Calculated properties

Task: estimate the HSE06@PBE result for a (110)-oriented surface of orthorhombic tridymite (SiO2) (space group C2221, #20) (thickness t = 13.2 Å).
Answer: calculated energy gap 3.5 eV
Experimentally, bulk SiO2 (amorphous) has a band gap of 8.9 eV (approximate).

Q: What does rev-vdW-DF2 give for a 2D slab of monoclinic ordered Sb2Se0.5Te2.5 (space group C2/m, #12) (layer number N = 1)?
A: The average nearest-neighbor distance ⟨dNN⟩ is 3.013 Å, the thickness d from the bottommost to the topmost atom is 7.450 Å, the cell parameter a is 4.234 Å and the lattice parameter b is 7.335 Å.

Q: What does r2SCAN+D3(BJ) give for a sheet of SbAsI6 (space group R3) (2 layers)?
A: The cleavage energy Ecl is 0.2 J/m².

Q: What does DFT-PBEsol give for Al substituting for Si in 2H-SiC (space group P63mc) (under -0.75% of biaxial strain in the (0001) plane, 1 in 18)?
A: The substitution energy E_sub is 1.8 eV.

Q: What does rSCAN give for a (110) film of NbRh (about 8 Å thick)?
A: The WF is 4.5 eV.

Q: What does hybrid DFT (HSE06) give for a neutral Cl vacancy (V_Cl) (6-fold site) in Suzuki phase MnNa6Cl8 (supercell size: 30 atoms)?
A: The calculated max. energy gap near EF is 3.276 eV, the calculated highest occupied to lowest unoccupied eigenvalue gap is 0.623 eV, the M_tot per cell is 9 Bohr magnetons and the highest spin moment of any atom is 4.487 Bohr magnetons.

Task: estimate the optB88-vdW result for a neutral Mo-on-Se antisite (site 2 of 4) in TaMo3S4Se4 (space group P3m1) (36-atom cell).
Answer: average DOS within approximately ±0.4 eV of the Fermi level 0.313 states/eV per atom

Task: estimate the EAM (force field) result for rhombohedral Al3Co (space group R-3m, #166).
Answer: elastic constant C44 41.15 GPa, νH 0.309, longitudinal acoustic velocity (polycrystalline average) 5.503 km/s, aggregate shear-wave velocity VS 2.890 km/s and ΘD (elastic) 398.6 K

Task: estimate the DFT-PBEsol result for a neutral Ge-on-Si antisite (site 9 of 10) in Ge2Si5 (space group P1) (28-atom cell, Si-rich).
Answer: E_form 0.0 eV

Task: estimate the MACE-MPA-0 (machine-learned potential) result for tetragonal Rb2TeBrCl5 (space group I4mm, #107) (remark: doubtful: the cell and its end members may not have kept one structure).
Answer: mixing enthalpy with respect to Fm-3m Rb2TeCl6 and Fm-3m Rb2TeBr6 1.826 meV per atom

Task: estimate the SCAN result for a neutral Te vacancy (V_Te) (site 2 of 2) in rhombohedral InTe (space group R3m, #160) (+1.2% biaxial (0001) strain, 28-atom supercell, In-rich conditions) (remark: doubtful: it includes the strain energy of another functional's geometry).
Answer: E_form 1.4 eV

Task: estimate the DFT (LDA) result for the (010) surface of CdZnSb3I (space group Cc) (10.0 Å film).
Answer: average nearest-neighbor distance ⟨dNN⟩ 2.700 Å, z_max − z_min of the slab's atomic positions 9.356 Å and shortest nearest-neighbor distance 2.563 Å

Task: estimate the DFT (r2SCAN) result for tetragonal NiCoZrSi2 (space group I-4m2, #119).
Answer: average DOS within approximately ±0.4 eV of the Fermi level 0.430 states/eV per atom, spin polarization around the Fermi energy 5.01 % and highest spin moment of any atom 0.892 Bohr magnetons

Q: What does hybrid DFT (HSE06) give for a 2D slab of rhombohedral BiSnSbSe4 (space group R3m, #160) (N = 2 layers)?
A: The calculated smallest direct gap is 0.628 eV.

Task: estimate the r2SCAN+D3(BJ) result for a neutral Se vacancy (V_Se) in 2H-TaSe2 (supercell size: 24 atoms).
Answer: mean radial shift ⟨Δr⟩ of the defect's first neighbours (negative if inward) 0.240 Å and maximum displacement of a host atom from its unrelaxed position 0.530 Å

Task: estimate the PBE+D3(BJ) result for neutral interstitial S (S_i) in trigonal ordered PtS0.5Se1.5 (space group P-3m1, #164) (supercell size: 36 atoms).
Answer: average DOS within approximately ±0.4 eV of the Fermi level 0.238 states/eV per atom